Computed values

With SCAN, we obtain for the (010) face of HgCd₂STe₂ [Imm2, no. 44] (8.9 Å film) an ionization potential of 5.35 eV.